Calculated properties

## Nb1 V1 W1 (I4mm), fixed VCrW cell
DFT-r2SCAN results
lowest optical phonon frequency at Γ (imaginary shown as negative): 218.3 1/cm

## BaCaBi2O4I2 (Amm2), +1% biaxial strain in the (001) plane
DFT-PBEsol results
lowest optical phonon frequency at Γ (imaginary shown as negative): 42.38 1/cm
mean high-frequency relative permittivity: 5.177
n_avg (long-wavelength limit, mean over directions): 2.275

## Hf2 Pd1 W1 (P4/mmm)
DFT-PBEsol results
lowest optical phonon frequency at Γ (imaginary shown as negative): 94.64 1/cm

## Eu2 Fe1 H6 (Fm-3m), +0.5% (001) biaxial strain
DFT-PBEsol results
lowest optical phonon frequency at Γ (imaginary shown as negative): 107.8 1/cm

## Au1 F1 Ra1 Se1 (P4/nmm), -1.5% (110) biaxial strain
DFT-r2SCAN results
lowest optical phonon frequency at Γ (imaginary shown as negative): -68.05 1/cm

## Mg3ZnO4 (C2/m), at 3 GPa
DFT-PBEsol results
lowest optical phonon frequency at Γ (imaginary shown as negative): 158.7 1/cm
κ_l,avg (300 K): 15.73 W/(m K)
direction-averaged lattice contribution to the thermal conductivity at 300 K with every element isotopically pure: 16.44 W/(m K)

## Bi1 Cd1 Cl6 Cs1 (P312), fixed TlCdBiCl6 cell
DFT-r2SCAN results
lowest optical phonon frequency at Γ (imaginary shown as negative): -27.56 1/cm
mean high-frequency relative permittivity: 3.054
n_avg (long-wavelength limit, mean over directions): 1.748
birefringence Δn (n_e − n_o): -0.100

## Ag4 Hf1 Mg1 (Cmmm)
DFT-HSE06 results
lowest optical phonon frequency at Γ (imaginary shown as negative): 32.96 1/cm

## As2 Ge2 Sc1 Zr1 (P4mm)
DFT-HSE06 results
lowest optical phonon frequency at Γ (imaginary shown as negative): 70.22 1/cm

## ordered In0.5Al0.5Sb (P-4m2), +1.6% (001) biaxial strain
DFT-r2SCAN results
lowest optical phonon frequency at Γ (imaginary shown as negative): 40.80 1/cm

## Ca1 F4 Pb1 (I4_1/amd)
DFT-HSE06 results
lowest optical phonon frequency at Γ (imaginary shown as negative): 79.09 1/cm

## Hg2 Pb2 S3 Se1 (R-3m)
DFT-r2SCAN results
lowest optical phonon frequency at Γ (imaginary shown as negative): -91.57 1/cm

## F4 Li1 Rh1 (Cmmm), ε_[010] = +1.2%, uniaxial
Hartree-Fock+SOC results
lowest optical phonon frequency at Γ (imaginary shown as negative): 84.05 1/cm

## barium peroxide (Cmcm), ε_[010] = -1.2%, uniaxial
DFT-PBEsol results
lowest optical phonon frequency at Γ (imaginary shown as negative): 92.03 1/cm
mean high-frequency relative permittivity: 3.192
n_avg (long-wavelength limit, mean over directions): 1.787
measured: unstrained BaO2 (I4/mmm): refractive index 1.85 (at 589 nm, greatest principal value)

## Au1 Ba1 Sn1 (P6_3/mmc), -0.75% (11-20) biaxial strain
DFT-HSE06 results
lowest optical phonon frequency at Γ (imaginary shown as negative): 33.49 1/cm

## magnesium sulfate (I4_1/amd)
DFT-r2SCAN results
lowest optical phonon frequency at Γ (imaginary shown as negative): 109.5 1/cm
κ_l,avg (300 K): 4.004 W/(m K)
lattice thermal conductivity κ_⊥ (normal to c) at 300 K: 3.932 W/(m K)
lattice thermal conductivity κ_L along c at 300 K: 4.149 W/(m K)
direction-averaged lattice contribution to the thermal conductivity at 300 K with every element isotopically pure: 4.042 W/(m K)